Calculated properties

[transition-state theory on rev-vdW-DF2//r2SCAN+rVV10 (no better than guessing on published processes)] bare Cu(111) versus methylated amorphous SiO2 (a model of SiOCH), with 2.8 Si-CH3 and 1.4 OH per nm², initial uptake of RuO4 after the inhibitor 2,2,6,6-tetramethyl-3,5-heptanedione (enol) (100 Pa; a layer with a one-molecule gap in each cell wherever it stays), precursor at 10 Pa (remark: this method missed its lab check on sticking probabilities; first steps on ideal surfaces, not a film's selectivity; one patch of a glass that a learned potential made; the slab may have a lower form; this approach missed its lab check on selectivity; uptake on Cu(111) may be too high; uptake on SiOCH may be too low): log10 of the uptake rate on Cu(111) over that on SiOCH (150 °C) = 13.8, log10 of the uptake rate on Cu(111) over that on SiOCH (250 °C) = 11.9, log10 of the uptake rate on Cu(111) over that on SiOCH (350 °C) = 10.6